Computed values

DD-PBE0 on HSE06 geometries run on monoclinic HfO2 [P21/c], N on O's site next to Ta on Hf's site, charge -1, spin 1/2, on the O site with 4 Hf at a mean 2.20 Å, about C1 symmetry, nucleus: Ta with 6 O at 2.05 to 2.24 Å and 1 N at 2.12 Å, part of the defect and with the most spin finished: net spin on the atom (in its Voronoi cell) = 0.643 electrons